First-principles data

## Mg3TeSe2 (Immm), +2% biaxial strain in the (010) plane, other dimensions held
HSE06 hybrid DFT results
calculated smallest valence-to-conduction band gap at the same k-point: 1.451 eV
directional harmonic mean hole mass ⟨1/m_h*⟩⁻¹: 0.503 mₑ
E(ε) − E(0): 7.417 meV per atom
mean in-plane normal stress in the tension-positive convention: 2.586 GPa

## monoclinic Cu3TlSe2 (C2/m, monoclinic), (001)-plane biaxial strain: +1.5%
HSE06 hybrid DFT results
calculated smallest valence-to-conduction band gap at the same k-point: 1.145 eV
E(ε) − E(0): 1.382 meV per atom
mean in-plane normal stress in the tension-positive convention: 0.737 GPa

## cubic Ga6Sr4O12S (I-43m, cubic), lattice fixed to that of Sr4Al6O12S
r2SCAN meta-GGA results
calculated smallest valence-to-conduction band gap at the same k-point: 3.376 eV

## cinnabar (HgS), +4.5% [1-100]/[11-20] shear strain
HSE06+D3 results
calculated smallest valence-to-conduction band gap at the same k-point: 2.587 eV
directional harmonic mean hole mass ⟨1/m_h*⟩⁻¹: 0.968 mₑ
E(ε) − E(0): 2.086 meV per atom
shearing stress (τ): 0.464 GPa
observed: unstrained HgS (P3121): band gap = 2.1 eV (red form)

## LuSF (R-3m), +1.12% shear strain between [0001] and [11-20]
DD-PBE0 results
calculated smallest valence-to-conduction band gap at the same k-point: 4.781 eV

## monoclinic ordered K0.5Rb2.5AgBr2 (C2/m, monoclinic)
RS-DDH results
calculated smallest valence-to-conduction band gap at the same k-point: 3.313 eV

## tetragonal AuLiRb2H6 (I4/mmm, tetragonal), under uniaxial strain of +0.5% in the [100] direction
RS-DDH results
calculated smallest valence-to-conduction band gap at the same k-point: 4.718 eV

## Ba3SrGe2O6 (P-3m1), -1% biaxial strain in the (10-10) plane
HSE06 hybrid DFT results
calculated smallest valence-to-conduction band gap at the same k-point: 3.167 eV
directional harmonic mean hole mass ⟨1/m_h*⟩⁻¹: 0.997 mₑ
E(ε) − E(0): 0.657 meV per atom
mean in-plane normal stress in the tension-positive convention: -0.699 GPa

## rhombohedral In2S2Se (R-3m, rhombohedral)
optB88-vdW results
remark: doubtful: the gap is so narrow that the bands may be crossed or inverted
calculated smallest valence-to-conduction band gap at the same k-point: 0.558 eV

## monoclinic V2AgScO7 (C2, monoclinic), under uniaxial strain of -1.6% in the [100] direction
mBJ results
calculated smallest valence-to-conduction band gap at the same k-point: 2.112 eV

## triclinic Sb4Ta2O11 (P-1, triclinic)
AM05 results
calculated smallest valence-to-conduction band gap at the same k-point: 2.636 eV

## tetragonal GaAuS2 (I-42d, tetragonal)
DFT-LDA results
remark: doubtful: the gap is so narrow that the bands may be crossed or inverted
calculated smallest valence-to-conduction band gap at the same k-point: 0.106 eV

## Mg4CdTe5 (P3m1)
r2SCAN meta-GGA results
calculated smallest valence-to-conduction band gap at the same k-point: 2.115 eV

## monoclinic ordered Sr0.5Ca0.5Mg2O3 (C2/m, monoclinic), (001)-plane biaxial strain: +1%
HSE06 hybrid DFT results
calculated smallest valence-to-conduction band gap at the same k-point: 4.895 eV
E(ε) − E(0): 1.908 meV per atom
mean in-plane normal stress in the tension-positive convention: 2.787 GPa

## triclinic AlScAg2STe3 (P1, triclinic), lattice fixed to that of Ag2AlGaSTe3
DFT-LDA results
calculated smallest valence-to-conduction band gap at the same k-point: 1.536 eV

## monoclinic ZrPtSe3Te (Pm, monoclinic), under uniaxial strain of -1.5% in the [001] direction
mTASK results
calculated smallest valence-to-conduction band gap at the same k-point: 0.269 eV

## Sn3S4Se2, sheet, +1.5% biaxial strain in its plane
HSE06@PBE results
calculated smallest valence-to-conduction band gap at the same k-point: 1.778 eV

## rhombohedral ordered AlP0.5As0.5 (R-3m, rhombohedral), lattice fixed to that of Ga2PAs
SCAN+rVV10 results
calculated smallest valence-to-conduction band gap at the same k-point: 0.823 eV

## monoclinic Al2Se3S2 (Cm, monoclinic)
r2SCAN meta-GGA results
calculated smallest valence-to-conduction band gap at the same k-point: 2.348 eV

## orthorhombic ordered In0.8Al0.2P0.6Sb0.4 (Imm2, orthorhombic)
GGA-PBEsol results
remark: doubtful: the gap is so narrow that the bands may be crossed or inverted
calculated smallest valence-to-conduction band gap at the same k-point: 0.037 eV

## monoclinic SOBr2 (P2_1/m, monoclinic)
HSE06+D3(BJ) results
calculated smallest valence-to-conduction band gap at the same k-point: 3.611 eV

## monoclinic ordered Ge3Sn0.5Si1.5C3 (Pm, monoclinic), (001)-plane biaxial strain: +2%
r²SCAN0 results
calculated smallest valence-to-conduction band gap at the same k-point: 1.499 eV

## tetragonal AlCs2H4F (P4/mmm, tetragonal)
GGA-PBEsol results
calculated smallest valence-to-conduction band gap at the same k-point: 2.546 eV

## monoclinic C18H16O4S2 (P2_1/c, monoclinic), under 2 GPa
M11 results
calculated smallest valence-to-conduction band gap at the same k-point: 8.081 eV

## zinc-blende Si0.5Ge0.5 (F-43m, cubic)
GGA-PBEsol results
calculated smallest valence-to-conduction band gap at the same k-point: 1.644 eV

## monoclinic C4H9N5 (C2/c, monoclinic), (001)-plane biaxial strain: -0.5%
HSE06+D3 results
calculated smallest valence-to-conduction band gap at the same k-point: 6.987 eV
E(ε) − E(0): 0.105 meV per atom
mean in-plane normal stress in the tension-positive convention: -0.163 GPa

## tetragonal Ga2InBN4 (P-4m2, tetragonal)
HSE06 hybrid DFT results
calculated smallest valence-to-conduction band gap at the same k-point: 2.357 eV

## monoclinic Al2Mg3SiO8 (Cm, monoclinic)
DD-PBE0 results
calculated smallest valence-to-conduction band gap at the same k-point: 6.767 eV

## monoclinic Sn2Mg2SiO8 (C2/m, monoclinic)
GGA-PBEsol results
calculated smallest valence-to-conduction band gap at the same k-point: 2.557 eV

## monoclinic Si2H12B2N2 (P2_1/c, monoclinic)
rVV10 results
calculated smallest valence-to-conduction band gap at the same k-point: 4.078 eV

## orthorhombic ordered In0.25Al0.75P (Amm2, orthorhombic), (100)-plane biaxial strain: -1%
evGW0@PBEsol results
calculated smallest valence-to-conduction band gap at the same k-point: 2.179 eV

## rhombohedral PdBa2S (R-3m, rhombohedral), lattice fixed to that of Ba2PdSe
optB86b-vdW results
calculated smallest valence-to-conduction band gap at the same k-point: 0.952 eV